Ga8Mg3Sr3 (C2/m, monoclinic), Sn_Ga (5-fold site), sublattice concentration 1/16 | SG4 | mean density of states in a window of roughly ±0.4 eV centred on EF 0.338 states/eV per atom
CuMnTi4 (P4/mmm, tetragonal), Cu_Mn (q = 0), supercell size: 24 atoms, reference: pure elements | PBEsol | defect formation energy 0.06 eV
CuSc3Mg2 (P4/mmm, tetragonal), (110)-oriented surface, film 9.2 angstroms in thickness | WC | mean density of states in a window of roughly ±0.2 eV centred on EF 1.246 states/eV per atom
TaW2Mo3 (P4/mmm) | HSE03 | mean density of states in a window of roughly ±0.4 eV centred on EF 0.415 states/eV per atom
Pt9Hf2Sb (P4/mmm, tetragonal), V_Pt (q = 0) (site 2 of 4), 24 atoms per supercell | r2SCAN+rVV10 | mean density of states in a window of roughly ±0.4 eV centred on EF 0.389 states/eV per atom
Ir3ZrMg2 (Cmmm, orthorhombic), (010)-oriented surface, film 6.7 angstroms in thickness | HSE06 (remark: doubtful) | mean density of states in a window of roughly ±0.2 eV centred on EF 0.442 states/eV per atom
pyrite-type GeN2 (Pa-3, cubic), Bi_Ge, sublattice concentration 1/8 | LAK (remark: doubtful: it includes the strain energy of another functional's geometry) | ΔE_sub 5.00 eV
Zn7Ru9Sb8 (Fm-3m, cubic) | rev-vdW-DF2 (remark: doubtful: it includes the strain energy of another functional's geometry) | formation enthalpy -0.15 eV/atom
In8PAs7 (Pm, monoclinic), V_As (q = 0) (site 5 of 7), supercell size: 32 atoms, reference: pure elements | SevenNet-0 (machine-learned potential) | defect formation energy 1.61 eV
Al8As3Sb5 (Pm, monoclinic), Bi_Sb (site 2 of 4), sublattice concentration 1/20 | r²SCAN | computed largest eigenvalue gap in the neighborhood of the Fermi level 1.086 eV | computed HOMO-LUMO energy gap ΔEHL 1.086 eV
Co2NiGe2 (Pmma, orthorhombic), In_Ge (9-fold site), sublattice concentration 1/12 | r²SCAN | mean density of states in a window of roughly ±0.4 eV centred on EF 0.668 states/eV per atom
SrLaSi4 (I-4m2), (100) surface, 8.7 Å film | PBEsol | γ_surf 1.06 J m-2
Pd4La2As3P (P-4m2, tetragonal), As_Pd (q = 0) (site 2 of 3), 40 atoms per supercell | optB88-vdW | mean density of states in a window of roughly ±0.4 eV centred on EF 0.349 states/eV per atom
Cr2Ba3S6 (R-3c, rhombohedral) | r²SCAN (remark: not the ground state) | cell parameter a 11.89 Å | c-axis lattice parameter 12.89 Å
Ag2Cr3TaS8 (P2/m), neutral S vacancy (next to 2 Ag and 3 Cr), 28-atom cell, from the pure elements | PBEsol (remark: not the ground state) | defect formation energy 1.87 eV
VIn3O4 (Imm2, orthorhombic) | HSE06 | atomic volume 19.3 A^3/atom
In6N2P3Sb (Pm, monoclinic), In_P (q = 0) (site 1 of 3), 24 atoms per supercell | r²SCAN | average outward movement of the atoms coordinating the defect site 0.190 Å | max. displacement of host atoms 0.317 Å
Ga7MgSr2 (P-4m2, tetragonal), V_Ga (q = 0) (site 4 of 5), supercell size: 30 atoms, reference: pure elements | HSE06 (remark: doubtful: it includes the strain energy of another functional's geometry) | defect formation energy 1.22 eV
A15 PdV3, Mn_V, sublattice concentration 1/24 | r²SCAN (remark: doubtful) | cell parameter a 4.795 Å | doped-site bond distance d_avg, averaged over the 14 nearest neighbours 2.791 Å | volumetric strain based on volume per atom 0.883 %
hexagonal SnTi3, Li_Sn, sublattice concentration 1/6 | PBEsol | mean density of states in a window of roughly ±0.4 eV centred on EF 1.172 states/eV per atom
Nb2IrSi2 (P4/mbm), (100) surface, 6.1 Å film | HSE06 | computed energy band gap 0.00 eV
GaZn2Sc (P4/mmm, tetragonal), Pb_Ga, sublattice concentration 1/8 | PBEsol | mean density of states in a window of roughly ±0.4 eV centred on EF 0.517 states/eV per atom
CdLiPSe4 (I-4, tetragonal) | r²SCAN | atomic volume 27.2 A^3/atom
SnNi2Sb (Pmmn, orthorhombic), Al_Sb, sublattice concentration 1/8 | r²SCAN | cell parameter a 3.936 Å | unit-cell edge length b 5.039 Å | c-axis lattice parameter 6.781 Å | doped-site bond distance d_avg, averaged over the 6 nearest neighbours 2.539 Å | volumetric strain based on volume per atom -1.131 %
CuPt3Y2 (P6_3/mmc, hexagonal), (10-10)-oriented surface, film 9.4 angstroms in thickness | HISS | computed energy band gap 0.00 eV
Al3PtMg3Ge2 (P-62m, hexagonal), Pb_Ge, sublattice concentration 1/6 | MS-PBEl (remark: doubtful: it includes the strain energy of another functional's geometry) | ΔE_sub 0.93 eV
Mg4Sb2N (I4/mmm, tetragonal) | PBEsol | mean density of states in a window of roughly ±0.4 eV centred on EF 0.380 states/eV per atom
CuBSSe (Cc, monoclinic), (010)-oriented surface, film 3.6 angstroms in thickness | PBEsol | γ_surf 0.30 J m-2
KHSeO3 (P-1, triclinic), (001)-oriented surface, film 11.7 angstroms in thickness | r²SCAN | γ_surf 0.13 J m-2
TaZrSi (I4/mmm, tetragonal), (001)-oriented surface, film 14.6 angstroms in thickness | r²SCAN | average nearest-neighbor distance 2.743 Å | distance between the top and bottom atomic planes of the slab 12.18 Å | shortest interatomic distance 2.718 Å
Al2Cu2Co (R3m, rhombohedral), Si_Al (next to 9 Al and 3 Co), sublattice concentration 1/14 | r²SCAN | mean density of states in a window of roughly ±0.4 eV centred on EF 0.433 states/eV per atom | spin polarisation near the Fermi level -27.27 % | maximum local spin moment 1.639 μB
Zn10Au3PdY2 (Cm, monoclinic) | PBEsol | average bond length from Au to its 7 closest atoms 2.636 Å | average bond length from Pd to its 7 closest atoms 2.565 Å